A H interstitial defect in Cu2ZrSi2 in I4/mmm, No. 139 was studied in r2SCAN, where its binding energy of a single interstitial H atom equals -1.57 eV, its volume occupied by a single inserted H atom equals 4.4 Å3 and its M_tot(host cell + one H atom) − M_tot(host cell) equals 0.00 Bohr magnetons.
A H interstitial defect in HfAs2 in Pnma, No. 62 was studied in r2SCAN (remark: in a cell of 24 atoms), where its binding energy of a single interstitial H atom equals -1.17 eV and its volume occupied by a single inserted H atom equals 6.0 Å3.
A H interstitial defect in Zr2MgN3 in Pnma, No. 62 was studied in r2SCAN, where its binding energy of a single interstitial H atom equals -1.35 eV, its volume occupied by a single inserted H atom equals 3.1 Å3 and its M_tot(host cell + one H atom) − M_tot(host cell) equals 0.00 Bohr magnetons.
Within r2SCAN, interstitial H in SrBPO5 in P3121 is found to have a binding energy of a single interstitial H atom of -2.78 eV, a volume occupied by a single inserted H atom of 6.7 Å3 and a M_tot(host cell + one H atom) − M_tot(host cell) of 1 Bohr magnetons.
Interstitial H in Nb12WC13 in R-3 was studied in r2SCAN, where its binding energy of a single interstitial H atom equals -1.67 eV, its volume occupied by a single inserted H atom equals 4.3 Å3 and its M_tot(host cell + one H atom) − M_tot(host cell) equals 0.00 Bohr magnetons.
Within r2SCAN+U, a H interstitial defect in Al2CeLaO6 in R32, No. 155 (remark: may include the filling of a band) is found to have a binding energy of a single interstitial H atom of -3.42 eV.
A H interstitial defect in InTi2B2 in P-6m2, No. 187 was studied in r2SCAN, where its binding energy of a single interstitial H atom equals 0.25 eV, its volume occupied by a single inserted H atom equals 1.2 Å3 and its M_tot(host cell + one H atom) − M_tot(host cell) equals 0.00 Bohr magnetons.
A H interstitial defect in SnIrSb in F-43m, No. 216 was studied in r2SCAN, where its binding energy of a single interstitial H atom equals -0.87 eV, its volume occupied by a single inserted H atom equals 5.7 Å3 and its M_tot(host cell + one H atom) − M_tot(host cell) equals 0.00 Bohr magnetons.
Interstitial H in TaN in P-62m was studied in r2SCAN, where its binding energy of a single interstitial H atom equals -0.89 eV.
A H interstitial defect in W7KN12 in P-31m, No. 162 was studied in BEEF-vdW (remark: in a cell of 20 atoms), where its binding energy of a single interstitial H atom equals 1.30 eV and its volume occupied by a single inserted H atom equals 0.2 Å3.
Within r2SCAN, a H interstitial defect in Mg22ScY6 in R3m, No. 160 is found to have a binding energy of a single interstitial H atom of 1.20 eV, a volume occupied by a single inserted H atom of -0.6 Å3 and a M_tot(host cell + one H atom) − M_tot(host cell) of 1.49 Bohr magnetons.
A H interstitial defect in Mo7NbGe4Si12 in P4/mmm, No. 123 was studied in r2SCAN, where its binding energy of a single interstitial H atom equals -0.92 eV, its volume occupied by a single inserted H atom equals 3.2 Å3 and its M_tot(host cell + one H atom) − M_tot(host cell) equals 0.00 Bohr magnetons.
Interstitial H in Sc4Co7Ge in P-3m1 was studied in r2SCAN, where its binding energy of a single interstitial H atom equals 0.12 eV, its volume occupied by a single inserted H atom equals 3.3 Å3, its M_tot(host cell + one H atom) − M_tot(host cell) equals 0.05 Bohr magnetons and its net magnetic moment reduction caused by one added H atom equals -0.05 Bohr magnetons.
A H interstitial defect in AlNi3Fe2 in P4/mmm, No. 123 was studied in r2SCAN (remark: in a cell of 24 atoms), where its binding energy of a single interstitial H atom equals -0.14 eV and its volume occupied by a single inserted H atom equals 2.3 Å3.
Within r2SCAN, a H interstitial defect in Zn2Mn5W7Si22 in P4/mmm, No. 123 is found to have a binding energy of a single interstitial H atom of -0.74 eV, a volume occupied by a single inserted H atom of 3.4 Å3 and a M_tot(host cell + one H atom) − M_tot(host cell) of 2.01 Bohr magnetons.
A H interstitial defect in Ir2OsW in Pmmn, No. 59 was studied in r2SCAN, where its binding energy of a single interstitial H atom equals -0.90 eV, its volume occupied by a single inserted H atom equals 2.1 Å3 and its M_tot(host cell + one H atom) − M_tot(host cell) equals 0.00 Bohr magnetons.
A H interstitial defect in Pd2RuEr6 in P-62m, No. 189 was studied in r2SCAN (remark: 4f moments left out), where its binding energy of a single interstitial H atom equals 0.93 eV, its volume occupied by a single inserted H atom equals 4.5 Å3 and its M_tot(host cell + one H atom) − M_tot(host cell) equals 0.00 Bohr magnetons.
Interstitial H in Co5Rh6Ge in P-3m1 was studied in r2SCAN, where its binding energy of a single interstitial H atom equals -0.06 eV, its volume occupied by a single inserted H atom equals 2.0 Å3, its M_tot(host cell + one H atom) − M_tot(host cell) equals -0.20 Bohr magnetons and its net magnetic moment reduction caused by one added H atom equals 0.20 Bohr magnetons.
A H interstitial defect in NbTa2C3 in P63/mmc, No. 194 was studied in r2SCAN, where its binding energy of a single interstitial H atom equals -1.09 eV, its volume occupied by a single inserted H atom equals 2.2 Å3 and its M_tot(host cell + one H atom) − M_tot(host cell) equals 0.00 Bohr magnetons.
Within r2SCAN, a H interstitial defect in Al8Re9Si10 in Pmm2, No. 25 is found to have a binding energy of a single interstitial H atom of -1.63 eV, a volume occupied by a single inserted H atom of 3.6 Å3 and a M_tot(host cell + one H atom) − M_tot(host cell) of 0.00 Bohr magnetons.
Within r2SCAN, a H interstitial defect in Sn5Pt3Ge in I-4m2, No. 119 is found to have a binding energy of a single interstitial H atom of -0.60 eV, a volume occupied by a single inserted H atom of 6.8 Å3 and a M_tot(host cell + one H atom) − M_tot(host cell) of 0.00 Bohr magnetons.
A H interstitial defect in TaZr4Hf3C4N4 in I4/mmm, No. 139 was studied in r2SCAN, where its binding energy of a single interstitial H atom equals -1.64 eV and its volume occupied by a single inserted H atom equals 2.7 Å3.
A H interstitial defect in Al2GaTi in I4/mmm, No. 139 was studied in r2SCAN, where its binding energy of a single interstitial H atom equals -0.12 eV, its volume occupied by a single inserted H atom equals 1.3 Å3 and its M_tot(host cell + one H atom) − M_tot(host cell) equals 0.00 Bohr magnetons.
Within r2SCAN, a H interstitial defect in Nb2TiB6 in P6/mmm, No. 191 is found to have a binding energy of a single interstitial H atom of -2.22 eV, a volume occupied by a single inserted H atom of 2.5 Å3 and a M_tot(host cell + one H atom) − M_tot(host cell) of 0.00 Bohr magnetons.